Simulation summary

| Crystal | Symmetry | Theory | Bulk modulus [GPa] |
|---|---|---|---|
| Cu1 Ge1 Nb1 | P4/nmm | r²SCAN | 179 |
| Mo2 Ru1 Se4 | P1 | r2SCAN+rVV10 | 53 |
| La3 Si2 | P4/mbm | r2SCAN+rVV10 | 60 |
| WC-type hafnium monosulfide | P-6m2 | r²SCAN | 160 |
| KCrO2 | R-3m | r2SCAN+U | 129 |
| Ge1 Si1 Te3 | C2/m | r2SCAN+rVV10 | 22 |
| Ag1 As1 In2 Se2 | I-4m2 | r2SCAN+rVV10 | 55 |
| Cs2CoSiO4 | Cmc21 | r2SCAN+U | 39 |
| Tl2Te3 (dithallium tritelluride) | Cc | r²SCAN | 17 |
| Sc3 Si2 | P4/mbm | r²SCAN | 95 |
| Hf1 Se4 Te1 | P2/m | r2SCAN+rVV10 | 32 |
| Ba3CrO6 | Cmc21 | r2SCAN+U | 37 |
| Ba2Cu2O3 | C2/m | r²SCAN | 52 |
| Cr1 N5 Ra5 | C2/m | r2SCAN+rVV10 | 34 |
| Co2 Ga3 Y1 | P6/mmm | r²SCAN | 120 |
| TiSn4O10 | P-421m | r2SCAN+rVV10 | 216 |